Simulation summary

Q: What does HSE06+D3(BJ) give for Al2Se5 (C2/m) (-2% uniaxial strain along [010]) (remark: doubtful: the k-points may have missed a band edge, or a crossing of bands)?
A: The calculated smallest direct gap is 2.500 eV.

Task: estimate the DFT (PBEsol) result for CoLuBN (P4/nmm).
Answer: elastic constant C33 428.1 GPa, elastic constant C44 126.3 GPa, Poisson's ratio (Hill average) 0.258, longitudinal speed of sound in a polycrystal 6.180 km/s, transverse speed of sound in a polycrystal 3.529 km/s and elastic Debye temperature 533.5 K

Task: estimate the DFT (PBEsol) result for ordered Ba$_{0.5}$Ca$_{0.5}$AuAs$_{0.5}$P$_{0.5}$ (C2/m).
Answer: transverse speed of sound in a polycrystal 2.137 km/s and elastic Debye temperature 248.3 K

Q: What does TASK give for Al$_{2}$CuAgO$_{4}$ (P-6m2) (remark: doubtful)?
A: The hole mass (harmonic mean over directions) is 6.984 m_e.